Within rev-vdW-DF2, Al(C2H5)3I adspecies on the Al termination of Al3Ta(110) is found to have a shortest bond from adsorbate I to surface Al of 2.75 Å, a longest Al-C bond length within the adsorbate of 2.03 Å, a longest C-C bond length within the adsorbate of 1.54 Å and a Al-I bond length within the adsorbate of 2.85 Å.
gaseous HfF2(OH)⁺ (singlet, cation of: difluoro(hydroxo)hafnium) was studied in ωB97X-D3(BJ), where its Hirshfeld charge on the Hf atom equals 1.46 e, its Hirshfeld charge on each F atom equals -0.20 e and its Hirshfeld charge on the hydroxo ligand equals -0.06 e.
Within DD-RSH-CAM, the Fe interstitial (Fe_i) in bixbyite diindium trioxide (Ia-3) (remark: a lower state may be missing; less sure for a partly filled d or f shell; the carriers may be the host's own; a charge may not be stable; the host's gap may be too wide; this method missed its lab check) is found to have a transition level above valence band (+4/+3) of 0.33 eV and a transition level below conduction band (+4/+3) of 3.35 eV.
The reaction O-H* + WCl5 → O-WCl4* + HCl at a full inhibitor layer of bis(dimethylamino)dimethylsilane (bound by SiMe2(NMe2)2 + H* → SiC4H12N* + C2H7N; 2.1 per nm²) on a-SiO2 (4.1 OH/nm²) (A = 1.45 nm² per cell) was studied in r2SCAN+rVV10 (remark: an unconfirmed saddle; one patch of a glass that a learned potential made; the slab has a lower form), where its Bader charge of the reacting W atom at the transition state equals 2.40 e and its Bader charge of the reacting Cl atom at the transition state equals -0.29 e.